DFT results

1. cubic rhodium metal (Fm3̄m, cubic), kink on the close-packed B-type step (triangular microfacet) on the (111) surface, non-reconstructed (13 15 7) vicinal model, 9.3 Å between kinks, 7.7 Å terraces: PBEsol (remark: the same calculation in r2SCAN+rVV10 missed its lab check) kink energy 288 meV, mean thermal kink spacing x_0 (independent-kink estimate, 25 °C) 9700 nm, mean thermal kink spacing x_0 (independent-kink estimate, 200 °C) 150 nm, mean thermal kink spacing x_0 (independent-kink estimate, 400 °C) 19 nm
2. Cu (Fm-3m), kink in the A step (close-packed, with a square microfacet) on the (111) surface, unreconstructed, from the vicinal (659) surface with kinks 8.8 Å apart and terraces 8.3 Å wide: PBEsol (remark: the same calculation in r2SCAN+rVV10 missed its lab check) kink energy 141 meV, mean thermal kink spacing x_0 (independent-kink estimate, 25 °C) 30 nm, mean thermal kink spacing x_0 (independent-kink estimate, 200 °C) 4.2 nm, mean thermal kink spacing x_0 (independent-kink estimate, 400 °C) 1.7 nm
3. cubic iridium (Fm3̄m, cubic), kink on the close-packed B-type step (triangular microfacet) on the (111) surface, non-reconstructed (9 11 5) vicinal model, 6.8 Å between kinks, 7.8 Å terraces: r²SCAN+rVV10 on rescaled PBEsol geometries (remark: this method missed its lab check; not converged with the slab's thickness or the k-mesh) kink energy 351 meV, mean thermal kink spacing x_0 (independent-kink estimate, 25 °C) 110000 nm, mean thermal kink spacing x_0 (independent-kink estimate, 200 °C) 740 nm, mean thermal kink spacing x_0 (independent-kink estimate, 400 °C) 57 nm
4. hexagonal ruthenium (P6₃/mmc, hexagonal), kink along the alternating A/B close-packed steps between (0001) terraces, A/B step average, obtained from the unreconstructed kinked (1̄ 4 3̄ 25) surface with 8.3 Å terraces and a kink every 9.4 Å: r²SCAN+rVV10 on rescaled PBEsol geometries (remark: this method missed its lab check) kink energy 318 meV, mean thermal kink spacing x_0 (independent-kink estimate, 25 °C) 32000 nm, mean thermal kink spacing x_0 (independent-kink estimate, 200 °C) 330 nm, mean thermal kink spacing x_0 (independent-kink estimate, 400 °C) 33 nm